Computed values

Compound, Space group, System, Theory, Remark, Result, experiment
In3PAsSb(010) surface, Imm2, 4.4 Å film, PBEsol, -, electron affinity 3.83 eV, -
CaSnO3, R-3, "(0001) surface, 5.1 Å film", PBEsol, -, theoretical smallest direct gap 2.981 eV, -
Y2Sc4AlN7, Imm2, -, PET-OMat-S (machine-learned potential), -, volume 12.1 Å³ per atom, -
BiSbSTe2, Pm, -, PBEsol, -, bulk modulus 28 GPa, -
GaAl3PSb2As, Pm, -, r2SCAN, -, hole mass (harmonic mean over directions) 0.258 m_e; energy of mixing from GaAl3PAs3 and GaAl3PSb3 in the Pm structure 5.234 meV/atom, -
ordered Hf0.5Zr0.5N(001) surface, I4_1/amd, 9.1 Å film, PBE, -, work function 2.15 eV, -
ordered GaP0.5Sb0.5, P3m1, -, r2SCAN, -, density of states within about 0.4 eV of the Fermi level 0.043 states/eV per atom, -
ordered In0.75Ga0.25Se, Cm, "2D sheet, 2 layers", PBE+D4, doubtful, electron affinity 4.51 eV, -
TiCrC2, R-3m, "neutral missing Cr atom, 28-atom cell, from the pure elements", rSCAN, doubtful: it includes the strain energy of another functional's geometry, formation energy 4.53 eV, -
Mg2Sb3, P-3m1, -, PBE, -, lattice constant a 4.779 Å; lattice constant c 7.124 Å; density 4.879 g/cm³; mean distance to the nearest neighbour 2.996 Å; shortest distance between two atoms 2.988 Å, -
Hf4CrN5, I4/m, "substitutional C impurity at the N site (next to 2 Cr and 4 Hf), 1 in 15", PBEsol, -, lattice constant a 7.004 Å; lattice constant c 4.455 Å; mean distance from the doped site to its 6 nearest neighbours 2.193 Å; change in volume per atom 0.432 %, -
ordered ZnS0.2Se0.4Te0.4(11-20) surface, R3m, 6.1 Å film, PBEsol, -, theoretical smallest direct gap 1.913 eV, -
CdZn5S6, P3m1, "neutral Zn vacancy (site 3 of 5), 36-atom cell", PBEsol, -, mean outward shift of the defect site's first shell of neighbours -0.092 Å; largest shift of a host atom 0.283 Å, -
ordered Ta0.5Nb0.5C(11-20) surface, R-3m, 6.3 Å film, PBE, -, mean distance to the nearest neighbour 2.133 Å; distance between the film's outermost nuclei 4.740 Å; shortest distance between two atoms 2.080 Å, -
Nb2Cr2CN, P4mm, -, r2SCAN+rVV10, -, density of states within about 0.4 eV of the Fermi level 0.422 states/eV per atom, -
CuAgZn4In2Se8, Amm2, -, optB88-vdW, doubtful: it includes the strain energy of another functional's geometry, energy of mixing from CuZn2InSe4 and AgZn2InSe4 in the I-42m structure 3.277 meV/atom, -
zinc-blende GaSb, F-43m, "neutral missing Sb atom, 32-atom cell, Sb-rich", PBE, doubtful, formation energy 2.58 eV, -
ordered Ge1.5Sn0.5SiN4, Pm, -, AM05, doubtful: it includes the strain energy of another functional's geometry, energy of mixing from Ge3Si3N8 and Ge3Sn3N8 in the P-6 structure 57.39 meV/atom, -
Hf5C2N3, C2/m, "substitutional P impurity at the N site (site 2 of 2), 1 in 9", r2SCAN, -, substitution energy 2.89 eV, -
MgZrN2(11-20) surface, R-3m, 4.8 Å film, HSE06, -, theoretical smallest direct gap 0.888 eV, -
NbWS3Te, P3m1, "neutral missing S atom (site 2 of 3), 24-atom cell, from the pure elements", LDA, doubtful: it includes the strain energy of another functional's geometry, formation energy 3.01 eV, -
Hf2Ag(100) surface, I4/mmm, 6.4 Å film, PBE, -, mean distance to the nearest neighbour 2.981 Å; distance between the film's outermost nuclei 4.708 Å; shortest distance between two atoms 2.959 Å, -
Bi2Te2Se, R3m, "sheet, 1 layer", PBE+D3(BJ), doubtful, electron affinity 4.74 eV, -
ordered Ga0.2Al0.8P0.6As0.4(11-20) surface, R3m, 3.9 Å film, PBEsol, -, mean distance to the nearest neighbour 2.328 Å; distance between the film's outermost nuclei 2.611 Å; shortest distance between two atoms 2.292 Å, -
zinc-blende GaP(110) surface, F-43m, 11.7 Å film, HSE06@PBE, -, theoretical band gap 1.86 eV, "bulk GaP (zinc-blende, F-43m): band gap 2.3 eV (indirect)"
Al6AsP2Sb3, Cm, -, r2SCAN+rVV10, doubtful: it includes the strain energy of another functional's geometry, energy of mixing from Al2AsSb and Al2PSb in the R3m structure -0.472 meV/atom, -
ScYAlN3, P3m1, "(11-20) surface, 4.7 Å film", LDA, -, ionization potential 3.70 eV, -
pyrite-type ZnSe2, Pa-3, "(110) surface, 6.6 Å film", HSE06@PBE, -, theoretical smallest direct gap 1.638 eV, -
Mo2C(001) surface, Pbcn, 10.4 Å film, revPBE, -, density of states within about 0.2 eV of the Fermi level 0.737 states/eV per atom, -
ZrPtS2Se2, P3m1, -, r2SCAN+rVV10, -, density of states within about 0.4 eV of the Fermi level 0.078 states/eV per atom, -
Zr2TiSnN4Cl4, Fmm2, -, PBE+D3(BJ), -, theoretical widest gap near the Fermi level 1.317 eV; theoretical gap between filled and empty levels 1.317 eV, -
H2CdO2, P-3m1, -, PBE+D3(BJ), -, lattice constant a 3.553 Å; lattice constant c 4.583 Å, "a = 3.496, c = 4.702 Å"